Simulation summary

TaLi7O6 (R3, No. 146) by r2SCAN meta-GGA (remark: signs depend on the cell's orientation) → second-harmonic coefficient (d22) -1.04 pm/V, second-harmonic coefficient (d31) 0.17 pm/V, second-harmonic coefficient (d11) -0.12 pm/V, second-harmonic coefficient (d33) -0.10 pm/V
AlInZnTe2Se2 (P1, No. 1) by r2SCAN meta-GGA (remark: signs depend on the cell's orientation) → second-harmonic coefficient (d13) -4.15 pm/V, second-harmonic coefficient (d33) 2.72 pm/V, second-harmonic coefficient (d16) -1.88 pm/V, second-harmonic coefficient (d12) 1.71 pm/V
Pr3WO9B (P63, No. 173) by r2SCAN meta-GGA (remark: signs depend on the cell's orientation) → second-harmonic coefficient (d33) -1.44 pm/V, second-harmonic coefficient (d31) 0.35 pm/V
Ta2Sr6O11 (P1, No. 1) by r2SCAN meta-GGA (remark: signs depend on the cell's orientation) → second-harmonic coefficient (d13) -0.10 pm/V, second-harmonic coefficient (d31) 0.09 pm/V, second-harmonic coefficient (d33) 0.01 pm/V, second-harmonic coefficient (d14) 0.00 pm/V
wurtzite-stannite ZnAg2SiS4 by r2SCAN meta-GGA (remark: signs depend on the cell's orientation) → second-harmonic coefficient (d33) 14.2 pm/V, second-harmonic coefficient (d32) -5.97 pm/V, second-harmonic coefficient (d31) -1.63 pm/V
GaSeS (P1) by r2SCAN meta-GGA (remark: signs depend on the cell's orientation) → second-harmonic coefficient (d11) 61.1 pm/V, second-harmonic coefficient (d23) 34.8 pm/V, second-harmonic coefficient (d12) 31.5 pm/V, second-harmonic coefficient (d31) -31.1 pm/V, second-harmonic coefficient (d22) 27.7 pm/V, second-harmonic coefficient (d32) -27.0 pm/V
Zn3Se2S (Cc, No. 9) by r2SCAN meta-GGA (remark: signs depend on the cell's orientation) → second-harmonic coefficient (d33) -20.3 pm/V, second-harmonic coefficient (d12) -14.2 pm/V, second-harmonic coefficient (d11) 14.2 pm/V, second-harmonic coefficient (d32) 10.2 pm/V, second-harmonic coefficient (d31) 10.1 pm/V, second-harmonic coefficient (d13) -0.04 pm/V
ordered CdSe0.5S0.5 (P-4m2, No. 115) by r2SCAN meta-GGA (remark: signs depend on the cell's orientation) → second-harmonic coefficient (d31) 22.3 pm/V
Cr2CaSrO8 (I-4m2, No. 119) by r2SCAN meta-GGA (remark: signs depend on the cell's orientation) → second-harmonic coefficient (d31) -0.49 pm/V
GaDy3O6 (Cmc21, No. 36) by r2SCAN meta-GGA (remark: signs depend on the cell's orientation) → second-harmonic coefficient (d33) -1.77 pm/V, second-harmonic coefficient (d31) 1.07 pm/V, second-harmonic coefficient (d32) 0.82 pm/V
hexagonal K2GeF6 (P63mc, No. 186) by r2SCAN meta-GGA (remark: signs depend on the cell's orientation) → second-harmonic coefficient (d31) 0.07 pm/V, second-harmonic coefficient (d33) 0.02 pm/V
SrNiO3 (P63mc) by r2SCAN meta-GGA (remark: signs depend on the cell's orientation) → second-harmonic coefficient (d31) -1.62 pm/V, second-harmonic coefficient (d33) -1.25 pm/V
Sr3Ga3Ge2NbO14 (P321) by r2SCAN meta-GGA (remark: signs depend on the cell's orientation) → second-harmonic coefficient (d11) -1.14 pm/V
SnNa4O3 (Cc, No. 9) by r2SCAN meta-GGA (remark: signs depend on the cell's orientation) → second-harmonic coefficient (d31) -8.03 pm/V, second-harmonic coefficient (d13) 4.03 pm/V, second-harmonic coefficient (d11) 3.55 pm/V, second-harmonic coefficient (d32) 1.56 pm/V, second-harmonic coefficient (d33) 1.13 pm/V, second-harmonic coefficient (d12) -0.89 pm/V
Ta6Ba3Si4O26 (P-62m, No. 189) by r2SCAN meta-GGA (remark: signs depend on the cell's orientation) → second-harmonic coefficient (d11) 0.79 pm/V
ZnSrO2 (P3121, No. 152) by r2SCAN meta-GGA (remark: signs depend on the cell's orientation) → second-harmonic coefficient (d11) 3.09 pm/V